Tl3SbS4 (space group P-1)
functional: r²SCAN + SOC
intrinsic Seebeck coefficient along the direction of highest electrical conductivity at 900 K: -343 μV/K
thermoelectric power of the undoped crystal along its second-best conducting axis at 900 K: -620 μV/K
intrinsic S at T = 900 K along the principal axis with the smallest σ: -87 μV/K

ordered Mg₀.₅Hg₀.₅S (space group P3m1)
functional: r²SCAN + SOC
remark: The undoped crystal's own electrons and holes change the coefficient by 10 μV/K or more up to 10¹⁸ per cm³ at 900 K, and the second set's often at heavier doping and lower temperature too. Those values hang on the gap, and on giving electrons and holes the same relaxation time. r2SCAN usually makes a gap too narrow. HSE06 gives these bands a gap of 1.72 eV
Seebeck coefficient along a at zero doping and T = 600 K: -636 μV/K
Seebeck coefficient along a at zero doping and T = 900 K: -395 μV/K
Seebeck coefficient Sc of the undoped material at 600 K: -922 μV/K
Seebeck coefficient Sc of the undoped material at 900 K: -636 μV/K

potassium gold arsenide (K₅AuAs₂) (space group P6₃/mmc)
functional: HSE06 + SOC
intrinsic thermopower at 600 K: -735 μV/K
intrinsic thermopower at 900 K: -505 μV/K

InGeTe₃ (space group P3̄1m)
functional: HSE06 + SOC
intrinsic thermopower at 600 K: 17 μV/K
intrinsic thermopower at 900 K: -96 μV/K

orthorhombic PdS₂
functional: r²SCAN + SOC
remark: The undoped crystal's own electrons and holes change the coefficient by 10 μV/K or more up to 10¹⁹ per cm³ at 300 K, up to 10²⁰ at 600 K and up to 10²⁰ at 900 K, and the second set's often at heavier doping and lower temperature too. Those values, of which some even have their sign reversed, hang on the gap, and on giving electrons and holes the same relaxation time. r2SCAN usually makes a gap too narrow. HSE06 gives these bands a gap of 0.86 eV
Seebeck coefficient along a at zero doping and T = 300 K: -214 μV/K
Seebeck coefficient along a at zero doping and T = 600 K: -172 μV/K
Seebeck coefficient along a at zero doping and T = 900 K: -149 μV/K
Seebeck tensor component Sbb at room temperature without doping: -244 μV/K
Seebeck tensor component Sbb at 600 K without doping: -200 μV/K
Seebeck tensor component Sbb at 900 K without doping: -171 μV/K

Li2MgSi (space group P-43m)
functional: HSE06 + SOC
intrinsic thermopower at room temperature: 293 μV/K
intrinsic thermopower at 600 K: 151 μV/K
intrinsic thermopower at 900 K: 105 μV/K

ordered Hg₀.₅Cd₀.₅Te (space group Cm)
functional: r²SCAN + SOC
remark: The undoped crystal's own electrons and holes change the coefficient by 10 μV/K or more up to 10¹⁸ per cm³ at 300 K, up to 10¹⁹ at 600 K and up to 10²⁰ at 900 K, and the second set's often at heavier doping and lower temperature too. Those values, of which some even have their sign reversed, hang on the gap, and on giving electrons and holes the same relaxation time. r2SCAN usually makes a gap too narrow. HSE06 gives these bands a gap of 0.45 eV
intrinsic Seebeck coefficient along the direction of highest electrical conductivity at room temperature: -164 μV/K
intrinsic Seebeck coefficient along the direction of highest electrical conductivity at 600 K: -124 μV/K
intrinsic Seebeck coefficient along the direction of highest electrical conductivity at 900 K: -107 μV/K
thermoelectric power of the undoped crystal along its second-best conducting axis at room temperature: -176 μV/K
thermoelectric power of the undoped crystal along its second-best conducting axis at 600 K: -111 μV/K
thermoelectric power of the undoped crystal along its second-best conducting axis at 900 K: -94 μV/K

half-Heusler LiInSn
functional: r²SCAN + SOC
remark: The undoped crystal's own electrons and holes change the coefficient by 10 μV/K or more up to 10²⁰ per cm³ at 300 K, up to 10²⁰ at 600 K and up to 10²⁰ at 900 K, and the second set's often at heavier doping and lower temperature too. Those values, of which some even have their sign reversed, hang on the overlap, and on giving electrons and holes the same relaxation time. r2SCAN can close a real gap. HSE06 gives these bands no gap
intrinsic thermopower at room temperature: -20 μV/K
intrinsic thermopower at 600 K: -30 μV/K
intrinsic thermopower at 900 K: -36 μV/K